First-principles data

* amorphous InGaZnO4, Ga atom (neighbours O at 1.79, 1.85, 1.88 and 1.92 Å; nearest metal Ga at 3.09 Å; 2.33 Å from the defect) at interstitial H (charge +1; as a hydroxyl; nearest metals Zn at 2.2 Å, Ga at 2.3 Å, In at 2.4 Å, In at 2.6 Å and Zn at 2.7 Å): HSE06 ΔSCF on r2SCAN geometries (remark: not checked against measurements; a learned potential made the glass; without the cell's charged background, about 0.2 eV higher per unit of positive charge) core-level Ga 2p binding-energy shift (relative to its element's mean in the defect-free film) 0.66 eV